First-principles data

formula & symmetry & system & theory & result \\
\hline
ZnAg3La4 & P4/mmm & at 8 GPa & DFT-PBEsol & mean density of states in a window of roughly ±0.2 eV centred on EF 0.938 states/eV per atom \\
Rh3La2Ge & R-3m & -4.5% biaxial strain in the (0001) plane & DFT (r2SCAN) & mean density of states in a window of roughly ±0.2 eV centred on EF 0.549 states/eV per atom; strain energy 51.94 meV per atom; average of the two in-plane principal stresses (tension taken as positive) -10.30 GPa \\
Al7Cu & P-1 & on the lattice of AgAl7 & hybrid DFT (HSE06) & mean density of states in a window of roughly ±0.2 eV centred on EF 0.353 states/eV per atom \\
BiCa2Sb2 & Immm & -2.4% biaxial strain in the (100) plane & DFT (r2SCAN) & mean density of states in a window of roughly ±0.2 eV centred on EF 0.375 states/eV per atom; strain energy 7.865 meV per atom; average of the two in-plane principal stresses (tension taken as positive) -1.764 GPa \\